Simulation summary

Task: estimate the r²SCAN+D3(BJ) result for InGaAlP3 [P3m1, #156] (+1.6% [0001] uniaxial strain).
Answer: harmonic average of the effective mass of holes over crystal directions 0.277 m_0, E(ε) − E(0) 2.524 meV/atom and σ (uniaxial, tension positive) 2.393 GPa

Task: estimate the PBE+D3(BJ) result for rocksalt barium telluride [Fm-3m, #225] ([110] axis strained by +1.5%, remaining dimensions unchanged).
Answer: harmonic average of the effective mass of holes over crystal directions 0.391 m_0, E(ε) − E(0) 1.470 meV/atom and σ (uniaxial, tension positive) 0.776 GPa

Q: What does DFT (LDA) give for ordered In0.5Al0.5N [R-3m, #166]?
A: The harmonic average of the effective mass of holes over crystal directions is 0.669 m_0.

Task: estimate the GLLB-SC result for CaCAs2 [R-3m, #166].
Answer: harmonic average of the effective mass of holes over crystal directions 0.288 m_0

Q: What does DFT (LDA) give for NaMgAs [P4/nmm, #129] (+2% isotropic strain within the (001) plane)?
A: The harmonic average of the effective mass of holes over crystal directions is 0.250 m_0, the E(ε) − E(0) is 3.850 meV/atom and the mean biaxial stress (tension positive) is 1.390 GPa.

Task: estimate the DFT-PBEsol result for ordered CaSe0.75S0.25 [Pm-3m, #221].
Answer: harmonic average of the effective mass of holes over crystal directions 0.392 m_0, G_Hill 36.20 GPa, VRH Young's modulus 88.79 GPa, maximum phonon frequency at Γ (simulation cell) 211.7 1/cm, CaS–CaSe mixing energy (Fm-3m endmembers as reference) 11.88 meV/atom and Poisson's ratio (Hill) 0.226

Task: estimate the DFT (LDA) result for Cu3AlRh2O6 [C2/m, #12] (remark: doubtful).
Answer: harmonic average of the effective mass of holes over crystal directions 2.184 m_0

Q: What does GLLB-SC give for 3R-silver indium oxide (+2.4% isotropic strain within the (0001) plane) (remark: doubtful)?
A: The harmonic average of the effective mass of holes over crystal directions is 1.579 m_0.

Task: estimate the GLLB-SC result for InAl2N3 [I-4m2].
Answer: harmonic average of the effective mass of holes over crystal directions 0.639 m_0

Q: What does DFT-PBEsol give for zincblende zinc(II) selenide (+2.25% isotropic strain within the (001) plane)?
A: The harmonic average of the effective mass of holes over crystal directions is 0.203 m_0, the G_Hill is 28.39 GPa, the VRH Young's modulus is 73.69 GPa, the E(ε) − E(0) is 4.681 meV/atom and the Poisson's ratio (Hill) is 0.298.
In experiments on unstrained ZnSe (F-43m), the shear modulus is 29 GPa (polycrystal, 298 K), the Young's modulus is 70.3 GPa (polycrystal, CVD material) and the Poisson's ratio is 0.28 (polycrystal, CVD). In experiments on unstrained ZnSe (zincblende, F-43m), the hole mass is 0.6 m_e.

Task: estimate the DFT-PBEsol result for rock-salt SrO [Fm-3m] (-1% biaxial strain in the (111) plane).
Answer: harmonic average of the effective mass of holes over crystal directions 0.797 m_0, E(ε) − E(0) 2.125 meV/atom and mean biaxial stress (tension positive) -1.894 GPa

Task: estimate the DFT-PBEsol result for ordered In0.5Ga0.5BN2 [I-4, #82].
Answer: harmonic average of the effective mass of holes over crystal directions 1.077 m_0, G_Hill 150.1 GPa, VRH Young's modulus 374.3 GPa, elastic tensor component C11 440.1 GPa and elastic tensor component C12 155.5 GPa

Q: What does optB88-vdW give for Cu2ScGaO4 [R-3m] (1 + 1 superlattice) (remark: doubtful)?
A: The harmonic average of the effective mass of holes over crystal directions is 2.344 m_0.

Task: estimate the DFT (LDA) result for rocksalt rubidium iodide.
Answer: harmonic average of the effective mass of holes over crystal directions 0.890 m_0, G_Hill 6.28 GPa, VRH Young's modulus 16.52 GPa, elastic tensor component C11 38.00 GPa and elastic tensor component C12 3.19 GPa
Experimentally, it has a shear modulus of 4.99 GPa (rock salt, 295 K, Hill average of measured single-crystal constants, ultrasonic pulse), a Young's modulus of 13.04 GPa (NaCl structure, polycrystal, 298 K, Voigt-Reuss-Hill average of single-crystal constants, from single-crystal elastic constants), a C11 of 25.56 GPa (cubic, single crystal, 300 K) and a C12 of 3.6 GPa (NaCl structure, single crystal, 4.2 K, adiabatic).

Task: estimate the DFT-PBEsol result for KCuTe [P4/nmm, #129] (remark: doubtful).
Answer: harmonic average of the effective mass of holes over crystal directions 0.315 m_0

Q: What does PBEsol+D3 give for GaAl2P2Sb [Cm, #8] (remark: doubtful)?
A: The harmonic average of the effective mass of holes over crystal directions is 0.384 m_0.

Q: What does GFN1-xTB (tight binding) give for 3C-SiC [F-43m] (+1.6% uniaxial strain along [110])?
A: The harmonic average of the effective mass of holes over crystal directions is 0.730 m_0, the E(ε) − E(0) is 3.104 meV/atom and the σ (uniaxial, tension positive) is 5.491 GPa.
As measured, unstrained SiC (3C, F-43m) has a hole mass of 0.45 m_e.

Task: estimate the AM05 result for wurtzite zinc(II) oxide [P6_3mc, #186] (+1% isotropic strain within the (0001) plane).
Answer: harmonic average of the effective mass of holes over crystal directions 0.434 m_0, E(ε) − E(0) 1.342 meV/atom and mean biaxial stress (tension positive) 2.096 GPa
Measurements on unstrained ZnO (wurtzite, P63mc) find a hole mass of 0.59 m_e.

Q: What does DFT-PBEsol give for normal spinel magnesium indium sulfide (remark: doubtful)?
A: The harmonic average of the effective mass of holes over crystal directions is 0.720 m_0.

Task: estimate the TASK result for zincblende beryllium selenide.
Answer: harmonic average of the effective mass of holes over crystal directions 0.380 m_0

Task: estimate the rSCAN result for zincblende zinc(II) sulfide [F-43m, #216] (P = 2.5 GPa).
Answer: harmonic average of the effective mass of holes over crystal directions 0.398 m_0
Experimentally, ZnS (zincblende, F-43m) at ambient pressure has a hole mass of 0.59 m_e (300 K).

Q: What does DFT (LDA) give for Rb3NaBr4 [Pm-3m]?
A: The harmonic average of the effective mass of holes over crystal directions is 1.058 m_0, the G_Hill is 8.66 GPa, the VRH Young's modulus is 22.62 GPa, the maximum phonon frequency at Γ (simulation cell) is 123.5 1/cm, the Poisson's ratio (Hill) is 0.306 and the aggregate compressional wave velocity VP is 2.942 km/s.

Task: estimate the revPBE+D3(BJ) result for CaAlSiH [P3m1] (remark: doubtful: the gap is so narrow that the bands may be inverted).
Answer: harmonic average of the effective mass of holes over crystal directions 0.255 m_0

Task: estimate the DFT (LDA) result for sphalerite-type cadmium selenide (-2.4% [001] uniaxial strain).
Answer: harmonic average of the effective mass of holes over crystal directions 0.127 m_0, E(ε) − E(0) 1.236 meV/atom and σ (uniaxial, tension positive) -0.570 GPa
Experimentally, unstrained CdSe (P63mc) has a hole mass of 0.6 m_e (density-of-states).

Task: estimate the DFT-r2SCAN result for NaN3 [R-3m] (+3% uniaxial strain along [0001], other dimensions held).
Answer: harmonic average of the effective mass of holes over crystal directions 2.220 m_0, E(ε) − E(0) 3.876 meV/atom and σ (uniaxial, tension positive) 3.153 GPa

Q: What does DFT-PBE give for CaC2 (calcium acetylide) [I4/mmm, #139] (remark: doubtful)?
A: The harmonic average of the effective mass of holes over crystal directions is 2.268 m_0.

Q: What does DFT (LDA) give for Sr3Ga3Si2GeH3 [R3, #146] (remark: doubtful: the gap is so narrow that the bands may be inverted)?
A: The harmonic average of the effective mass of holes over crystal directions is 0.335 m_0.

Q: What does DFT-PBEsol give for MgCN2 (magnesium cyanamide) [R-3m, #166]?
A: The harmonic average of the effective mass of holes over crystal directions is 1.171 m_0.

Q: What does PBE+D4 give for c-boron phosphide?
A: The harmonic average of the effective mass of holes over crystal directions is 0.284 m_0.

Task: estimate the PBE+D3(BJ) result for wurtzite aluminum nitride (P = 1.5 GPa).
Answer: harmonic average of the effective mass of holes over crystal directions 0.670 m_0

Task: estimate the DFT-PBE result for zinc-blende AlP [F-43m] (+1% biaxial strain in the (001) plane).
Answer: harmonic average of the effective mass of holes over crystal directions 0.350 m_0

Q: What does DFT-PBE give for rutile stannic oxide?
A: The harmonic average of the effective mass of holes over crystal directions is 1.410 m_0.